According to PBEsol on r2SCAN geometries, a Na dopant on a Ni site (Na<sub>Ni</sub>) in nickel disilicide (NiSi<sub>2</sub>) in #225 (Δμ<sub>i</sub> ≤ 0 and vacancy E<sub>f</sub> ≥ 0 as the only bounds on the rich limits, no limits from other compounds) (remark: not checked against measurements) has a solution energy (Ni-rich, Na from bulk Na) of 6.15 eV and a solution energy (Si-rich, Na from bulk Na) of 4.80 eV.
According to transition-state theory on ωB97M-V//r2SCAN+rVV10, the reaction O-Co(MeCp)* + H2O → O-Co(OH)* + MeCpH (co-reactant's ligand exchange; following O-H* + Co(MeCp)2 → O-Co(MeCp)* + MeCpH; the grafted Co is bonded to one O and one OH of the surface) on α-cristobalite SiO<sub>2</sub>(101) with 4.9 single Si-OH groups per nm² (slab model with a 1.63 nm² lateral cell) (remark: r2SCAN+rVV10 missed its lab check on barriers; a higher saddle may lie on the way; a spin crossing wasn't calculated; the products lie above the transition state; the reference surface relaxed to a lower form) has a log10 of the rate of crossing the barrier in s⁻¹ (from the gas at 1 Torr, per free site, 100 °C) of -5.9, a log10 of the rate of crossing the barrier in s⁻¹ (from the gas at 1 Torr, per free site, 200 °C) of -4.4, a log10 of the rate of crossing the barrier in s⁻¹ (from the gas at 1 Torr, per free site, 300 °C) of -3.3, a log10 of the rate of crossing the barrier in s⁻¹ (from the gas at 1 Torr, per free site, 400 °C) of -2.6, a log10 of the rate constant of crossing the barrier in s⁻¹ (from the adsorbed state, 100 °C) of 0.1 and a log10 of the rate constant of crossing the barrier in s⁻¹ (from the adsorbed state, 200 °C) of 2.8.
At the collision-limit rate theory on ωB97M-V//ωB97X-D3(BJ) level, the protolytic elimination of HI from Ti(NH<sub>2</sub>)<sub>3</sub>I + NH<sub>3</sub> to form Ti(NH<sub>2</sub>)<sub>4</sub> in the gas phase (remark: this method missed its lab check on rates; no saddle was found, and the real rate may be far lower) shows a log10 of an upper bound on the rate constant in cm³ molecule⁻¹ s⁻¹ (100 °C, high-pressure limit) of -21.6, a log10 of an upper bound on the rate constant in cm³ molecule⁻¹ s⁻¹ (200 °C, high-pressure limit) of -18.9, a log10 of an upper bound on the rate constant in cm³ molecule⁻¹ s⁻¹ (300 °C, high-pressure limit) of -17.1 and a log10 of an upper bound on the rate constant in cm³ molecule⁻¹ s⁻¹ (400 °C, high-pressure limit) of -15.8.
At the ωB97X-D3(BJ) level, the reactant complex of the gas-phase protolysis Pt(MeCp)(CH3)(OH)2 + H2O → Pt(MeCp)(OH)3 + CH4 (singlet) shows a Pt-C distance (bond that the reaction breaks) of 2.04 Å, a Pt-C Mayer bond order (bond that the reaction breaks) of 0.93, a H-O distance (bond that the reaction breaks) of 0.99 Å, a H-O Mayer bond order (bond that the reaction breaks) of 0.96, a Pt-O distance (bond that the reaction forms) of 3.64 Å and a Pt-O Mayer bond order (bond that the reaction forms) of 0.03.
According to r2SCAN, vacancy-mediated Rh diffusion in niobium disilicide (NbSi<sub>2</sub>) in #180 (Nb-site substitutional–vacancy pair, vacancy also on the Nb site) (remark: this method missed its lab check; an upper bound) has an activation energy of diffusion at a fixed vacancy concentration of 4.55 eV.
According to HSE06 on r2SCAN geometries, Se_N-doped cubic BN (F-43m) at 3.12% N-site occupancy (2.7×10^21 cm^-3) (periodic dopants in the neutral charge state, lattice vectors of the r2SCAN-relaxed undoped host, spin-orbit effects omitted) (remark: not checked against measurements) has a number of free electrons per dopant of 1 and a computed band gap of the undoped host of 5.785 eV.
At the DD-PBE0 on HSE06 geometries level, a La–F defect pair (La<sub>Hf</sub>–F<sub>O</sub>) in baddeleyite-type hafnia (charge -1, spin 1/2, on the O site with 3 Hf at a mean 2.08 Å, about C1 symmetry, nucleus: La with 6 O at 2.22 to 2.43 Å and 1 F at 2.34 Å, part of the defect, 4.23 Å from the atom with the most spin) (remark: this charge is never the stable one) shows a net spin on the atom (in its Voronoi cell) of 0.000 electrons.
According to LAK on r2SCAN geometries, As-substituted CdTe (F-43m, 6.25% As occupancy on the Te site, 9.0×10²⁰ cm⁻³) (periodic dopant array, charge state q = 0, cell fixed to the undoped r2SCAN+rVV10 lattice, no SOC) (remark: not checked against measurements) has a shift of the valence band edge on doping (aligned at the host's cores) of 0.125 eV, a spectral weight kept by the valence band edge of 94 %, a share of the valence band edge on As of 8.6 %, a shift of the conduction band edge on doping (aligned at the host's cores) of 0.028 eV, a spectral weight kept by the conduction band edge of 100 % and a share of the conduction band edge on As of 3.0 %.
According to HSE06-D3(BJ)//r2SCAN+rVV10, the etch step (*N)(*O)2Si(NH2) + H2O(g) → (*O)2Si(NH2)(OH) + *NH (H2O breaking the Si-N back bond) on amorphous Si2N2O with 1.7 NH2, 3.4 OH and 3.4 NH per nm² (at the Si that starts bonded to O at 1.63, O at 1.64, N at 1.71 and N at 1.72 Å, whose 1.72 Å bond breaks, 1.18 nm² cell) (remark: not checked against measurements; one patch of a glass that a learned potential made; one site of one small amorphous model; the surface is metastable, as it has a lower form) has an adsorption energy before reaction (negative if bound) of -0.87 eV and a reaction energy (from the separated reactants to the product, at the best site found) of -0.08 eV.
According to ωB97X-D3(BJ), the transition state of the gas-phase oxidative addition Rh(EtCp)(CO) + CH4 → RhH(EtCp)(CH3)(CO) (2-step reaction in the singlet state, step 2) has a magnitude of the imaginary frequency of 848 cm-1 and a total Hirshfeld charge on the first reactant's atoms of 0.06 e.
At the harmonic transition-state theory on r2SCAN+rVV10//rev-vdW-DF2 level, the reaction cyclo[CCHCHCHCH]* → cyclo[CCCHCHCH]* + H* on Al/Cu-terminated θ-CuAl2(101) (remark: the same calculation in rev-vdW-DF2 missed its lab check on barriers) shows a log10 of the forward rate constant in s⁻¹ (200 °C) of 0.2, a log10 of the forward rate constant in s⁻¹ (300 °C) of 2.4, a log10 of the forward rate constant in s⁻¹ (400 °C) of 4.0 and a log10 of the backward rate constant in s⁻¹ (300 °C, per site at unit coverages) of 2.1.
According to a collision-limit estimate on ωB97M(2)//PBE0-D3(BJ), the gas-phase reaction CuCp(PH3) → CuCp + PH3 (remark: not checked against measurements) has a log10 of an upper bound on the high-pressure rate constant in s⁻¹ (200 °C) of -4.6, a log10 of an upper bound on the high-pressure rate constant in s⁻¹ (300 °C) of -0.7 and a log10 of an upper bound on the high-pressure rate constant in s⁻¹ (400 °C) of 2.0.